## NiAs-type AlAs, (0001)-plane biaxial strain: -1.2%
r²SCAN results
minimum optical phonon frequency ω$_{min}$ at the Γ point (imaginary modes negative): 164.8 cm^-1

## magnesium gallium hafnium oxide (MgGa$_2$HfO$_6$) (R3)
r2SCAN+D3(BJ) results
average volume per atom: 10.4 Å³/atom

## chalcopyrite ZnSiP$_2$
SCAN results
calculated band gap: 1.55 eV
experiment: band gap = 2.07 eV (chalcopyrite, 298 K, pseudodirect, possibly indirect)

## Ca$_2$La$_4$Hf$_2$ON (I4/mmm)
GGA-PBEsol results
formation energy from the elements: -0.59 eV atom⁻¹